Calculated properties

crystal  symmetry  case  theory  remark  result
SnGe2O6  C2  (001) in-plane biaxial strain of -2.4%  DFT-r2SCAN  -  lattice constant a 8.928 angstrom; unit-cell edge length b 4.821 angstrom; c 5.932 angstrom; density 4.682 g/cm3; mean NN distance 1.769 angstrom; minimum distance from O to its nearest neighbors 1.738 angstrom
TiP-type HfP  -  -  DFT-PBEsol  -  volume 17.6 Å³/atom
L10 NiFe  -  (100) in-plane biaxial strain of +3%  BLYP  without LO-TO splitting  highest phonon wavenumber at q = 0 (without LO–TO splitting) 239 1/cm
Mn5Co3Pt2  P4/mmm  -  DFT-PBEsol  -  magnetic moment per atom 2.03 Bohr magnetons per atom
BaSi2  P6/mmm  -  PW91+SOC  -  average DOS within approximately ±0.2 eV of the Fermi level 0.591 states/eV per atom
WMoS2Se2  P-6m2  (0001) in-plane biaxial strain of -3%  PBE+D3(BJ)  -  energy relative to the unstrained structure 29.00 meV/atom; average in-plane normal stress (+ tensile, − compressive) -8.712 GPa
CuPt-ordered GaAlAs2  R3m  -2.25% strain along the [0001] axis, no transverse cell relaxation  SevenNet-l3i5 (machine-learned potential)  -  lowest optical-branch frequency at the BZ center (negative for an imaginary mode) 65.52 1/cm
Cs6ZnSnS6  Cm  (100) in-plane biaxial strain of +1.2%  DFT-PBEsol  -  longest Sn bond length in the first coordination shell 2.421 angstrom; out-of-plane strain normal to (100) -0.980 %
Mg2TlGa  F-43m  -  DFT-r2SCAN  -  average DOS within approximately ±0.2 eV of the Fermi level 0.369 states/eV per atom
In2PtBi2  C2/c  +3.6% biaxial strain parallel to (001), zero out-of-plane strain  DFT-PBE  doubtful  average DOS within approximately ±0.2 eV of the Fermi level 0.537 states/eV per atom
YRu3Si2  P6/mmm  -  DFT-PBE  doubtful: it includes the strain energy of another functional's geometry  formation energy -0.63 eV per atom
Ta2NbCo9  P-3m1  -  DFT-PBE  -  average DOS within approximately ±0.4 eV of the Fermi level 1.093 states/eV per atom